Simulation summary

1. short-circuited LaNiO3(001)/wurtzite GaN(0001)/LaNiO3(001) capacitor with LaO-terminated electrodes, 8 cation planes thick, cubic perovskite LaNiO3 strained to fit the film, single domain, planes counted from the interface that the polarization points away from: r2SCAN+rVV10 (remark: not checked against measurements; an electrode reconstructed; an interface reacted) DOS at the Fermi level in cation layer 7 0.029 per eV per cation, DOS at the Fermi level in cation layer 8 0.19 per eV per cation
2. a shorted capacitor of polar (Pca21) Hf0.5Zr0.5O2 (001) between O-ended RuO2(100) electrodes, 8 cation planes thick, ordered alloy, rutile RuO2 strained to fit the film, abrupt single-domain model, polarization counted from cubic fluorite, with 1/2 O removed and 1/2 F added for each outermost cation at its top interface, polarized toward the top interface, planes counted from the interface that the polarization points away from: r2SCAN+rVV10 (remark: not checked against measurements; an electrode reconstructed) DOS at the Fermi level in cation layer 7 0.0015 per eV per cation, DOS at the Fermi level in cation layer 8 0.030 per eV per cation
3. a shorted capacitor of tetragonal (P4mm) KNbO3 (001) between Ir(001) electrodes, 16 cation planes thick, ending in NbO2 below and KO above, fcc Ir strained to fit the film, abrupt single-domain model, polarized toward the top interface, planes counted from the interface that the polarization points away from: r2SCAN+rVV10 (remark: not checked against measurements) DOS at the Fermi level in cation layer 7 5e-05 per eV per cation, DOS at the Fermi level in cation layer 8 6.6e-07 per eV per cation, DOS at the Fermi level in cation layer 9 4.9e-05 per eV per cation, DOS at the Fermi level in cation layer 10 1.6e-06 per eV per cation, DOS at the Fermi level in cation layer 11 0.00042 per eV per cation, DOS at the Fermi level in cation layer 12 1.4e-05 per eV per cation
4. orthorhombic (Pca2_1) Hf0.5Zr0.5O2(001) ferroelectric capacitor with Ru(0001) electrodes at zero bias, 8 cation planes thick, ordered alloy, hcp Ru strained to fit the film, abrupt single-domain model, polarization counted from cubic fluorite, polarized from bottom to top, with one O vacancy in the outermost layer at the top interface, one per 79 Å², neutral cell, planes counted from the interface that the polarization points away from: r2SCAN+rVV10 (remark: not checked against measurements; the electrode is strained by up to 5.9%) DOS at the Fermi level in cation layer 7 0.0073 per eV per cation, DOS at the Fermi level in cation layer 8 0.16 per eV per cation
5. short-circuited IrO2(101)/AlN(0001)/IrO2(101) capacitor with a wurtzite film and O-terminated electrodes, 8 cation planes thick, rutile IrO2 strained to fit the film, single domain, polarized from bottom to top, with one N vacancy in the outermost layer at the bottom interface, one per 50 Å², neutral cell, planes counted from the interface that the polarization points away from: r2SCAN+rVV10 (remark: not checked against measurements; an electrode reconstructed) DOS at the Fermi level in cation layer 7 0.0025 per eV per cation, DOS at the Fermi level in cation layer 8 0.0070 per eV per cation